Simulation summary

Within r²SCAN+rVV10//rev-vdW-DF2, the bond scission of adsorbed Zn(C2H5)F that gives Zn(C2H5)* and F* on molybdenum (110) (remark: the same calculation in rev-vdW-DF2 missed its lab check; no saddle, as the path falls straight to the products; the top lies below the separated reactants or products) is found to have an energy of the proposed path's top above the adsorbed reactant of -0.03 eV and an energy of the proposed path's top relative to the gas-phase reactant of -2.23 eV.

Within optB88-vdW//rev-vdW-DF2, the reaction Al(CH3CH(CH2)CH3)2Cl* → Al(CH3CH(CH2)CH3)Cl* + CH3CH(CH2)CH3* on Al/Co-terminated CoAl(110) (remark: the same calculation in rev-vdW-DF2 missed its lab check; no saddle, as the path falls straight to the products) is found to have an energy of the proposed path's top above the adsorbed reactant of 0.12 eV and an energy of the proposed path's top relative to the gas-phase reactant of -2.00 eV.

Within RPBE//rev-vdW-DF2, CCHCCHC(a) → CCHC(a) + CHC(a) on oxygen-precovered ruthenium (0001) at 9.8 O nm⁻² (slab area 1.02 × 10⁻¹⁴ cm² per cell) (remark: the layer rearranges into a higher form than its reference, and a lower one may exist; no saddle was found on the path) is found to have an energy of the proposed path's top above the adsorbed reactant of 1.82 eV, an energy of the proposed path's top above the separately adsorbed products of 1.23 eV and an energy of the proposed path's top less that on the clean surface, both relative to the gas of 2.87 eV.

ligand dissociation over Al-terminated Al3Ta(110) (*Ta(N(CH3)2) → *Ta + *N(CH3)2) was studied in rev-vdW-DF2 (remark: this method missed its lab check; no saddle was found on the path), where its energy of the proposed path's top above the adsorbed reactant equals 0.54 eV.

the bond scission of adsorbed SiH2 that gives SiH* and H* on iridium (111) was studied in optB88-vdW//rev-vdW-DF2 (remark: the same calculation in rev-vdW-DF2 missed its lab check; no saddle was found on the path), where its energy of the proposed path's top above the adsorbed reactant equals 0.00 eV.

Within r²SCAN+rVV10//rev-vdW-DF2, dissociation of adsorbed CH3CHCH2 into adsorbed CH2CHCH2 and an adsorbed H atom on Si-terminated PtSi(011) (axes b < a < c) (remark: the same calculation in rev-vdW-DF2 missed its lab check; no saddle, as the path falls straight to the products) is found to have an energy of the proposed path's top above the adsorbed reactant of 1.21 eV and an energy of the proposed path's top relative to the gas-phase reactant of -0.85 eV.

Within rev-vdW-DF2, the reaction TaCp(CO)* → Ta(CO)* + (Cp)* on N-terminated ε-TaN(10-11) (remark: this method missed its lab check; no saddle, and the path may rise further) is found to have an energy of the proposed path's top above the adsorbed reactant of 1.53 eV.

SiFI2* dissociation to SiFI* + I* on Ni-terminated δ-Ni2Si(100) (cell axes ordered b < a < c) was studied in r²SCAN+rVV10//rev-vdW-DF2 (remark: the same calculation in rev-vdW-DF2 missed its lab check; no saddle, as the path falls straight to the products), where its energy of the proposed path's top above the adsorbed reactant equals 0.09 eV.